Calculated properties

Q: What does r²SCAN+rVV10 give for an unsupported (11-20) nanosheet of 10 cation layers taken from the wurtzite polymorph of AlN (P6_3mc) (with 1 NH3 taken up on each face per 27 Å² cell) (remark: not checked against measurements)?
A: The mean bond length in cation layer 1 (counted from the surface, mean of both faces) is 1.842 Å, the mean bond length in cation layer 2 (counted from the surface, mean of both faces) is 1.882 Å, the mean bond length in cation layer 3 (counted from the surface, mean of both faces) is 1.891 Å, the mean bond length in cation layer 4 (counted from the surface, mean of both faces) is 1.888 Å and the mean bond length in cation layer 5 (counted from the surface, mean of both faces) is 1.888 Å.